First-principles data

formula & case & theory & remark & result \\
\hline
a-SiO2 (4.1 OH/nm²) & etch step (*O)2SiCl2 + HCl(g) + H2O(g) → (*O)SiCl3 + *OH + H2O(g) (HCl breaking the Si-O back bond, with H2O as the proton's relay; once the site has reacted with 1 HCl), attack on the 1.61 Å bond of the Si with pre-reaction bonds to O (1.60, 1.61 Å) and Cl (2.02, 2.04 Å), in a cell of 1.45 nm² & r2SCAN+rVV10 & not checked against measurements; a proton is already shared or passed in the adsorbed state; one patch of a glass that a learned potential made; one site of one small amorphous model; the surface is metastable, as it has a lower form & E_coads (both molecules before reaction, negative when bound) -1.27 eV \\
β-Si3N4(0001) surface with 6.0 NH2 and 6.0 NH groups per nm² & etch step (*N)2(*NH)Si(NH2) + HF(g) + HF(g) → (*N)(*NH)SiF(NH2) + *NH + HF(g) (HF breaking the Si-N back bond (to *N), with a second HF as the proton's relay), 1.50 nm^2 surface supercell & ωB97M-V//r2SCAN+rVV10 & not checked against measurements; a proton is already shared or passed in the adsorbed state & E_coads of both molecules before reaction (negative if bound) -1.40 eV \\